bare (1-102) surface of α-Al2O3, etch step Cl2(g) → Cl (on 1 Al) + Cl (on 1 O) (Cl2 breaking its Cl-Cl bond), 1.22 nm² supercell by r2SCAN+rVV10 (remark: charges from the smooth valence density) => Bader charge of the reacting Al atom at the transition state 2.50 e, Bader charge of the reacting O atom at the transition state -1.32 e
α-AlF3(01-12) at its fivefold-coordinated site, ligand transfer F* + SiCl(CH3)3 → Cl* + SiF(CH3)3, which hands Cl to a top Al atom (originally bonded to 5 F), surface unit cell of 1.92 nm² by r2SCAN+rVV10 => Bader charge of the reacting Al atom at the transition state 2.64 e, Bader charge of the reacting F atom at the transition state -0.90 e, Bader charge of the reacting Si atom at the transition state 2.90 e, Bader charge of the reacting Cl atom at the transition state -0.75 e